Simulation summary

B2GP-PLYP-D3(BJ)//ωB97X-D3(BJ) predicts that the gas-phase dissociative electron attachment e⁻ + SnMe3(SiCl3) → SnMe3 + SiCl3⁻ (remark: not checked against measurements) has a thermochemical threshold energy at 0 K of 0.23 eV.